DFT results

formula	symmetry	method	remark	E_mix (ref. Ru2Rh2Co3 and Ru2Ir2Co3, both R3m) [meV atom⁻¹]
Co6Ir3RhRu4	Pm	r²SCAN	doubtful: it includes the strain energy of another functional's geometry	-3.335